First-principles data

| compound | case | functional | remark | result |
|---|---|---|---|---|
| InGaZnO4 (amorphous, low density, 4.75 g/cm³) | O atom (bonded to 1 In and 2 Zn; 2.97 Å from the defect) at an O vacancy holding one H (charge +1; as H on metal; the missing O was bonded to 1 Ga and 3 Zn; nearest metals Ga at 1.7 Å, Zn at 2.0 Å, Zn at 2.3 Å, Zn at 2.6 Å and Ga at 3.8 Å) | LAK on r²SCAN geometries | such values missed their lab check; a learned potential made the glass | quadrupole coupling C_Q of ¹⁷O 4.97 MHz |
| methylated a-SiO2 slab modeling SiOCH, bearing 2.8 Si-CH3 groups and 1.4 OH groups per nm² | inhibitor layer of HCOOH (bound by HCOOH + OH* → CHO2* + H2O), slab cell with a surface area of 1.45 nm² | rev-vdW-DF2//r²SCAN+rVV10 | r2SCAN+rVV10 missed its lab check on layers' densities and losses; one patch of a glass that a learned potential made; the slab may have a lower form | reaction energy per added molecule (from 0 to 0.7 per nm²) 0.12 eV |
| Ru(EtCp)2 adsorbed on Ru(10-11) | - | rev-vdW-DF2 | this method missed its lab check | adsorption energy (negative if bound) -1.66 eV; formation energy (against Ru(s), CH4(g) and H2(g)) 12.46 eV |
| bare Mo(110) | reaction MoCl5 → MoCl4* + Cl* at a full inhibitor layer of butyl(dimethylamino)dimethylsilane (bound by SiMe2(nBu)(NMe2) → SiC8H20N* + ½ H2; 2.0 per nm²), 1.54 nm² cell | rev-vdW-DF2//r²SCAN+rVV10 | not checked against measurements; other bonds change too; the inhibitors move aside, over an unknown barrier | reaction energy (from the separated reactants to the adsorbed products) -5.98 eV |